Simulation summary

| Compound | Symmetry | Case | Theory | Remark | Surface energy σ [J m-2] |
|---|---|---|---|---|---|
| PdRb2F3Br(110) | #38 | 3.6 Å thick layer | r2SCAN+rVV10 | doubtful: it includes the strain energy of another functional's geometry | 0.26 |
| Ga2Zn2LaCa2(11-20) | #166 | 8.8 Å thick layer | HSE06 | doubtful: it includes the strain energy of another functional's geometry | 0.99 |